First-principles data

Within r²SCAN+rVV10, a free-standing (-111) slab of monoclinic (P21/c) ZrO2 with 4 cation layers (bare) (remark: not checked against measurements) is found to have a mean cation Bader charge Q_B in cation layer 1 from the surface, averaged over the upper and lower faces of 2.64 e and a mean cation Bader charge Q_B in cation layer 2 from the surface, averaged over the upper and lower faces of 2.68 e. Within r²SCAN+rVV10, a free-standing (111) film of 5 cation layers cut from polar orthorhombic (Pca21) Hf0.5Zr0.5O2 (polar axis c, Hf and Zr in alternate planes, with 2 × (O replaced by NH) on each face per 45 Å² cell) (remark: not checked against measurements) is found to have a mean Bader charge of the cations in cation layer 1 from the face the polarization points toward of 2.60 e, a mean Bader charge of the cations in cation layer 2 from the face the polarization points toward of 2.67 e, a mean Bader charge of the cations in cation layer 3 from the face the polarization points toward of 2.67 e, a mean Bader charge of the cations in cation layer 4 from the face the polarization points toward of 2.64 e and a mean Bader charge of the cations in cation layer 5 from the face the polarization points toward of 2.62 e. Within r²SCAN+rVV10, a freestanding HfO2 membrane with (001) faces and 6 cation layers, derived from the polar oIII polymorph (Pca2_1) (polar axis c, with 1 × (O replaced by 2 Cl) on each face per 26 Å² cell, faces named by its polarization as cut) (remark: not checked against measurements; the film left that phase as it relaxed, and what it became depends on the search) is found to have a mean Bader charge of the cations in cation layer 1 from the face the polarization points toward of 2.55 e, a mean Bader charge of the cations in cation layer 2 from the face the polarization points toward of 2.65 e, a mean Bader charge of the cations in cation layer 3 from the face the polarization points toward of 2.65 e, a mean Bader charge of the cations in cation layer 4 from the face the polarization points toward of 2.65 e, a mean Bader charge of the cations in cation layer 5 from the face the polarization points toward of 2.64 e and a mean Bader charge of the cations in cation layer 6 from the face the polarization points toward of 2.54 e.